We ran r2SCAN on RhVMg [#129] and found that its quadrupole coupling size (V) is 0.142 MHz, its highest NQR line (V) is 0.030 MHz, its field gradient Vzz (Rh) is -3.03 ×10²¹ V/m² and its field gradient's asymmetry (Rh) is 0.00. When ordered Mg₀.₅Zn₀.₅Se [#115] is calculated with r2SCAN+rVV10, the quadrupole coupling size (Zn) is 2.12 MHz, the highest NQR line (Zn) is 0.635 MHz, the field gradient Vzz (Se) is -9.45 ×10²¹ V/m² and the field gradient's asymmetry (Se) is 0.94. When ZnBaP [#12] is calculated with r2SCAN+rVV10, the quadrupole coupling size (Zn) is 43.3 MHz, the highest NQR line (Zn) is 13.0 MHz, the field gradient Vzz (P) is 2.76 ×10²¹ V/m² and the field gradient's asymmetry (P) is 0.09. When Bi₂CrTi₆ [#189] is calculated with r2SCAN, the quadrupole coupling size (Bi) is 185 MHz and the highest NQR line (Bi) is 30.7 MHz. When Rh₅CrV₂ [#55] is calculated with r2SCAN, the quadrupole coupling size (Cr) is 6.36 MHz and the highest NQR line (Cr) is 3.46 MHz. We ran r2SCAN+U on WCrAlO₆ [#163] and found that its quadrupole coupling size (Cr) is 0.711 MHz, its highest NQR line (Cr) is 0.357 MHz, its field gradient Vzz (W) is 14.4 ×10²¹ V/m², its field gradient's asymmetry (W) is 0.00, its field gradient Vzz (O) is 4.57 ×10²¹ V/m² and its field gradient's asymmetry (O) is 0.80. When Ga₂InNaBr₈ [#147] is calculated with r2SCAN+rVV10, the quadrupole coupling size (In) is 1.12 MHz, the highest NQR line (In) is 0.186 MHz, the field gradient Vzz (Ga) is -0.51 ×10²¹ V/m², the field gradient's asymmetry (Ga) is 0.00, the quadrupole coupling size (Ga) is 2.11 MHz and the highest NQR line (Ga) is 1.05 MHz. When Au₃SrBa [#63] is calculated with r2SCAN, the quadrupole coupling size (Sr) is 7.63 MHz and the highest NQR line (Sr) is 1.27 MHz. When PdNiZnF₆ [#163] is calculated with r2SCAN+U, the quadrupole coupling size (Ni) is 0.149 MHz, the highest NQR line (Ni) is 0.075 MHz, the field gradient Vzz (F) is -9.47 ×10²¹ V/m² and the field gradient's asymmetry (F) is 0.72. When LaGd2Mg3CdIn2 [Amm2] is calculated with r2SCAN, the quadrupole coupling size (In) is 158 MHz and the highest NQR line (In) is 26.1 MHz. We ran r2SCAN on MgLaSr [#107] and found that its quadrupole coupling size (La) is 4.57 MHz, its highest NQR line (La) is 0.980 MHz, its field gradient Vzz (Mg) is 0.34 ×10²¹ V/m², its field gradient's asymmetry (Mg) is 0.00, its quadrupole coupling size (Mg) is 1.64 MHz and its highest NQR line (Mg) is 0.491 MHz. When Pd3Zn2Al2 [R-3m] is calculated with r2SCAN, the quadrupole coupling size (Al) is 9.62 MHz and the highest NQR line (Al) is 2.88 MHz. We ran r2SCAN on Zn₃Co₂La [#51] and found that its quadrupole coupling size (Co) is 34.1 MHz and its highest NQR line (Co) is 7.23 MHz. When MgCaBr₄ [#12] is calculated with r2SCAN+rVV10, the quadrupole coupling size (Mg) is 1.62 MHz and the highest NQR line (Mg) is 0.446 MHz. We ran r2SCAN on Bi2MgTiO6 [P4mm] and found that its quadrupole coupling size (Mg) is 4.48 MHz, its highest NQR line (Mg) is 1.34 MHz, its field gradient Vzz (Ti) is 1.29 ×10²¹ V/m², its field gradient's asymmetry (Ti) is 0.00, its quadrupole coupling size (Ti) is 7.69 MHz and its highest NQR line (Ti) is 1.65 MHz. We ran r2SCAN+U on RbCo(SO4)2 [P-1] and found that its quadrupole coupling size (Co) is 181 MHz, its highest NQR line (Co) is 38.7 MHz, its field gradient Vzz (S) is -2.97 ×10²¹ V/m², its field gradient's asymmetry (S) is 0.61, its quadrupole coupling size (S) is 4.98 MHz and its highest NQR line (S) is 2.64 MHz.